Computed values

Compound & Space group & Theory & Result \\
\hline
rhombohedral Mg$_3$WO$_6$ & R$\bar{3}$ & HSE06 & calculated E$_g$^dir 4.93 eV \\
monoclinic Ca$_3$TeO$_6$ & P2$_1$/c & HSE06 & κ$_L$ along a at 300 K (HSE06, BTE) 3.02 W/(m·K); HSE06 phonon thermal conductivity in the b direction at 300 K from Boltzmann transport theory 3.12 W/(m·K); phonon thermal conductivity along c at 300 K from Boltzmann transport calculations with the HSE06 hybrid functional 2.94 W/(m·K); Λ$_{50}$ at 300 K (phonon BTE, HSE06) 20.6 nm; direction-averaged LTC in the isotopically pure limit at 300 K (phonon BTE at the HSE06 level) 3.06 W/(m·K); relative contribution of four-phonon processes to the scattering of heat-carrying modes at 300 K, from the Boltzmann transport equation with HSE06 16.1 % \\